Relaxed structures from a DFT study of Cu substituting for Ni at the Σ5 (310)[001] symmetric tilt grain boundary in fluorite NiSi2

They can include metastable forms and reference structures, such as a clean host or a free molecule. Learned potentials proposed many of the starting structures, and made any amorphous part.

A slab (CuNi55Si112), relaxed in r2SCAN with the first 26 atoms held:
168
Lattice="5.3861 8.5162 0 -5.3861 8.5162 0 0 0 37.64" pbc="T T F"
Ni -0.23 6.217 18.13
Ni -0.23 14.733 18.13
Si -4.056 10.479 18.212
Si 1.33 10.479 18.212
Si -1.439 10.577 18.234
Si 3.947 10.577 18.234
Si -1.525 4.531 19.101
Si -1.525 13.046 19.101
Si 1.354 4.805 19.171
Ni -2.628 8.946 19.198
Ni 2.758 8.946 19.198
Si 1.354 13.321 19.171
Ni -4.043 7.02 19.839
Si -1.496 6.996 19.829
Ni 1.343 7.019 19.839
Si 3.89 6.996 19.829
Si 0.082 2.97 19.974
Si 0.082 11.487 19.974
Ni -2.606 5.163 21.07
Ni 2.78 5.162 21.07
Si -3.947 8.991 21.174
Si 1.439 8.991 21.174
Si -1.452 9.127 21.224
Si 3.934 9.127 21.224
Ni 0.034 2.175 22.011
Ni 0.034 10.691 22.011
Si 2.554 4.211 6.507
Si 2.554 12.727 6.507
Si 1.258 2.434 7.277
Si 1.258 10.95 7.277
Si -0.975 3.224 7.65
Si -0.976 11.74 7.651
Si 0.85 4.917 8.06
Si 0.849 13.433 8.06
Ni -0.115 0.997 8.221
Ni -0.115 9.514 8.221
Si -4.034 7.881 8.911
Si -1.599 7.873 8.908
Si 1.352 7.881 8.911
Si 3.787 7.874 8.908
Ni -2.834 12.041 9.003
Ni 2.553 12.041 9.003
Ni -0.075 6.221 9.739
Ni -0.076 14.738 9.739
Si -4.157 10.376 9.834
Si -1.478 10.368 9.805
Si 1.229 10.377 9.834
Si 3.908 10.368 9.805
Si -1.467 4.527 10.548
Si -1.468 13.043 10.548
Si 1.224 4.485 10.595
Si 1.224 13.001 10.594
Ni -2.824 8.771 10.792
Ni 2.562 8.771 10.792
Si -1.449 7.045 11.4
Si 3.937 7.045 11.4
Si -4.188 7.053 11.441
Si 1.198 7.053 11.441
Ni -0.122 2.788 11.505
Ni -0.122 11.305 11.505
Ni -2.82 5.381 12.316
Ni 2.566 5.381 12.317
Si -4.181 9.619 12.386
Si -1.467 9.635 12.374
Si 1.205 9.619 12.386
Si 3.918 9.635 12.374
Si -1.484 3.674 13.128
Si 1.234 3.671 13.149
Si -1.484 12.19 13.129
Si 1.234 12.187 13.149
Ni -0.151 7.905 13.173
Ni -0.152 16.422 13.173
Si -1.509 6.244 14.02
Si 1.221 6.243 14.004
Si 3.877 6.244 14.02
Si 1.221 14.759 14.003
Ni -2.816 10.508 14.057
Ni 2.57 10.508 14.057
Ni -0.133 4.535 14.799
Ni -0.133 13.051 14.8
Si -4.182 8.797 14.866
Si -1.474 8.794 14.881
Si 1.204 8.797 14.866
Si 3.912 8.794 14.881
Si -1.454 2.859 15.702
Si 1.208 2.864 15.706
Ni -2.866 7.133 15.728
Ni 2.52 7.134 15.729
Si -1.454 11.375 15.702
Si 1.208 11.38 15.707
Ni -0.098 1.148 16.544
Si -1.499 5.409 16.482
Si 1.181 5.405 16.519
Ni -0.098 9.664 16.545
Si -1.5 13.925 16.483
Si 1.182 13.922 16.519
Ni -2.83 12.258 17.336
Ni 2.556 12.258 17.336
Si -1.475 7.993 17.391
Si 3.911 7.993 17.391
Si -4.136 7.939 17.601
Si 1.25 7.939 17.601
Si -3.997 6.66 22.084
Si 1.382 6.655 22.082
Si -1.3 6.672 22.177
Si 4.075 6.678 22.178
Si -1.34 3.991 22.707
Si 1.434 3.995 22.708
Si -1.331 12.507 22.707
Si 1.426 12.512 22.707
Ni -2.631 8.311 23.075
Ni 2.728 8.312 23.075
Ni 0.052 5.696 23.705
Si -3.994 10.021 23.738
Ni 0.05 14.224 23.696
Si -1.279 10.022 23.781
Si 1.368 10.02 23.759
Si 4.083 10.025 23.762
Si -4.01 7.401 24.631
Si 1.363 7.407 24.644
Ni -2.636 11.718 24.558
Ni 2.722 11.72 24.558
Si -1.266 7.422 24.671
Si 4.106 7.414 24.66
Ni 0.056 0.618 25.427
Si -1.294 4.849 25.386
Si 1.39 4.846 25.391
Si -1.279 13.368 25.391
Si 1.373 13.367 25.397
Ni 0.055 9.148 25.495
Si -1.306 2.312 26.247
Si 1.403 2.313 26.247
Ni -2.645 6.522 26.273
Ni 2.736 6.521 26.274
Si -1.338 10.831 26.314
Si 1.434 10.832 26.315
Ni 0.046 3.978 27.077
Si -3.979 8.238 27.1
Si 4.078 8.239 27.102
Si -1.355 8.279 27.132
Si 1.453 8.279 27.131
Ni 0.045 12.501 27.107
Si -1.28 5.698 27.941
Si 1.373 5.696 27.942
Ni -2.717 9.945 27.959
Ni 2.82 9.944 27.957
Si -1.341 14.152 27.993
Si 1.435 14.152 27.991
Ni 0.048 15.847 28.625
Ni 0.047 7.434 28.655
Si -1.233 3.088 28.923
Si 1.33 3.09 28.916
Si -1.366 11.674 28.889
Si 1.463 11.669 28.882
Ni -2.54 4.846 29.623
Ni 2.633 4.848 29.627
Si -4.117 9.062 29.741
Si -1.286 9.074 29.718
Si 1.387 9.072 29.71
Si 4.217 9.067 29.749
Ni 0.052 10.738 30.308
Cu 0.047 4.414 30.478
Si -1.168 6.518 30.49
Si 1.26 6.519 30.493
Si -1.173 14.959 30.453
Si 1.272 14.958 30.455
Ni -2.685 8.034 31.081
Ni 2.781 8.032 31.08
